Calculated properties

Zr2CuAs4 (P-4m2), Kr_i⁰, 28-atom host supercell by SG4 -> density of states within about 0.4 eV of the Fermi energy 0.302 states/eV per atom
RuRh4Pt7 (P-3m1), Cu substituting for Pt (site 1 of 4), 3.57% Cu by HSE -> density of states within about 0.4 eV of the Fermi energy 1.041 states/eV per atom
FeIr2 (P-3m1), Co_Fe, 1 of 9 replaced by GGA-PBEsol -> density of states within about 0.4 eV of the Fermi energy 1.078 states/eV per atom, spin polarisation near the Fermi level -2.69 %, net spin magnetic moment per cell 19.55 μB, maximum site-projected spin moment 2.380 μB
YMo2Si2C (P4/mmm) by LDA -> density of states within about 0.4 eV of the Fermi energy 0.556 states/eV per atom
A15 Mo3Ge by vdW-DF-cx -> density of states within about 0.4 eV of the Fermi energy 0.496 states/eV per atom
V12AsP3 (Fm-3) by GGA-PBEsol -> density of states within about 0.4 eV of the Fermi energy 0.784 states/eV per atom, energy relative to the composition-weighted average of V3P and V3As in their Pm-3n forms 2.823 meV per atom
La6CoZn2 (P-62m), Cd_Zn, 1 of 6 replaced by HSE -> density of states within about 0.4 eV of the Fermi energy 0.970 states/eV per atom
Hf3MnIr2 (P4/mmm), V_Mn⁰, 24-atom host supercell by GGA-PBEsol -> density of states within about 0.4 eV of the Fermi energy 0.543 states/eV per atom
AlB2-type TiB2, As_Ti, 1 of 8 replaced by HSE -> density of states within about 0.4 eV of the Fermi energy 0.119 states/eV per atom
Fe4GaGe3 (R3), As_Ge, 1 of 12 replaced by r²SCAN -> density of states within about 0.4 eV of the Fermi energy 0.564 states/eV per atom, spin polarisation near the Fermi level -37.17 %, net spin magnetic moment per cell 31.28 μB, maximum site-projected spin moment 2.351 μB
YbNi4Au (F-43m), neutral Yb vacancy, 24-atom cell by HSE -> density of states within about 0.4 eV of the Fermi energy 0.429 states/eV per atom, spin polarisation near the Fermi level -59.68 %, maximum site-projected spin moment 0.846 μB
Ru3CuAl4 (Pmmm), Al_Ru⁰ (8-fold site), 32-atom host supercell by HSE -> density of states within about 0.4 eV of the Fermi energy 0.240 states/eV per atom